Calculated properties

Mg3Rh3Ge in R-3m, neutral Mg vacancy, 28-atom cell by HISS => density of states within about 0.4 eV of the Fermi level 0.206 states/eV per atom
Sc2BiSe in R3m by PBEsol => density of states within about 0.4 eV of the Fermi level 0.659 states/eV per atom